{"formula": "NaAl(PO4)F", "sg": "C2/c", "xc": "DFT (r2SCAN)", "r2SCAN gap without the coupling [eV]": 6.60}
{"formula": "RbK3Ag2Sb2", "sg": "Pm", "xc": "r2SCAN+rVV10", "electron density of states mass [m_e]": 0.49, "effective density of conduction states at 300 K [per cm³]": 8.7e+18, "distance to the next conduction band [eV]": 0.30, "hole mass [m_e]": 2.4, "hole density of states mass [m_e]": 2.6, "effective density of valence states at 300 K [per cm³]": 1e+20}
{"formula": "Sc2Hf2Zr", "sg": "Cmcm", "xc": "DFT (r2SCAN)", "states at Fermi level with spin-orbit coupling [per eV per atom]": 1.36, "cohesive energy with spin-orbit coupling [eV/atom]": 5.06}
{"formula": "LiZnPS4", "sg": "I-4", "xc": "DFT (r2SCAN)", "mean electron effective mass [electron masses]": 1.30}
{"formula": "RaSrInSbO6", "sg": "F-43m", "case": "121Sb Mössbauer spectroscopy", "xc": "DFT (r2SCAN)", "isomer shift against InSb (Sb) [mm/s]": 8.44, "quadrupole coupling (Sb) [mm/s]": 0.00}
{"formula": "RbSnPO4", "sg": "P21/m", "xc": "hybrid DFT (HSE06)", "theoretical least direct gap [eV]": 4.76, "theoretical band gap with spin-orbit coupling [eV]": 4.46, "theoretical least direct gap with spin-orbit coupling [eV]": 4.75}
{"formula": "TlMnVBr6", "sg": "C2", "xc": "r2SCAN+U+rVV10", "mean Bader charge (Tl) [e]": 0.73, "mean Bader charge (Mn) [e]": 1.36, "mean Bader charge (V) [e]": 1.64, "mean Bader charge (Br) [e]": -0.62}
{"formula": "ScNi4Rh", "sg": "F-43m", "xc": "DFT (r2SCAN)", "absorption of a small sphere in water (400 to 700 nm) [μm²/μm³]": 14, "absorption of a small sphere in water (700 to 1350 nm) [μm²/μm³]": 3.7}
{"formula": "Ni3Cu4Ge2", "sg": "P-62m", "xc": "DFT (r2SCAN)", "interband ε2 (3 eV)": 10, "interband ε2 (5 eV)": 9.1}
{"formula": "BiSc5Te4", "sg": "Immm", "xc": "r2SCAN+rVV10", "absorption of a small sphere in water (400 to 700 nm) [μm²/μm³]": 16, "absorption of a small sphere in water (700 to 1350 nm) [μm²/μm³]": 17}
{"formula": "Na4MoO5", "sg": "P-1", "xc": "DFT (r2SCAN)", "mean Bader basin volume (Na) [Å³]": 8.1, "mean Bader basin volume (Mo) [Å³]": 9.7, "mean Bader basin volume (O) [Å³]": 16.5}
{"formula": "SrMg2Ag4Al", "sg": "R-3m", "xc": "DFT (r2SCAN)", "bulk modulus [GPa]": 51}